hexagonal W₂Fe₃Si (P6₃/mmc, #194), ferromagnetic alignment; GGA-PBEsol; maximum site-projected spin moment: 1.369 μ_B; DOS within ~0.4 eV of EF: 1.105 states/eV per atom; spin polarisation near the Fermi level: -29.43 %
hexagonal NaLaNiCuAs₂ (P6̄m2, #187), +1.6% biaxial strain in (0001), no Poisson relaxation; GGA-PBEsol; theoretical Eg: 0.00 eV
monoclinic PtS₂F₂ (C2/m, #12), pressure: 3 GPa; r²SCAN-L; DOS within ~0.2 eV of EF: 0.431 states/eV per atom
rhombohedral Mg₃Hg₄Se₂Te₅ (R3m, #160), under uniaxial strain of +0.8% in the [0001] direction; DFT-LDA; theoretical Eg: 0.00 eV
tetragonal SiH₈ (I4̄m2, #119), pressure: 1 GPa; DD-RSH-CAM; theoretical Eg: 10.77 eV
tetragonal Ti₂InGa (P4/mmm, #123); r²SCAN; cell parameter a: 2.900 Å; lattice parameter c: 8.202 Å; density ρ: 6.747 g/cc; mean distance to the closest neighbouring atom: 2.797 Å
rhombohedral TiVMo₂O₆ (R3, #146), ε = +2% along [0001], all other strain components zero; HSE (remark: doubtful); theoretical Eg: 0.00 eV
rhombohedral Sc₃Ag₃VTe₈ (R3̄m, #166), pressure: 6 GPa; GGA-PBEsol; magnetic moment: 0.11 μB per atom
monoclinic Mg₂CdZnTe₄ (Cm, #8), under uniaxial strain of -1% in the [001] direction; HLE17; harmonic mean of the directional hole effective masses: 0.478 m_0
orthorhombic SiH₃BrClF (Pnma, #62); r²SCAN+D3(BJ); theoretical Eg: 2.59 eV
orthorhombic Sc₂ZnCoGa₄ (Amm2, #38); PBEsol+DMFT; max. long-lived d moment (PM state): 0.103 μ_B; largest instantaneous d-shell magnetic moment: 1.397 μ_B; QP mass enhancement: 1.103
tetragonal CuAl₂PSe₂ (I4̄m2, #119); r²SCAN; density ρ: 3.994 g/cc; mean distance to the closest neighbouring atom: 2.389 Å; cell parameter a: 3.898 Å; lattice parameter c: 16.77 Å; average distance from the Al site to its 4 nearest neighbors: 2.395 Å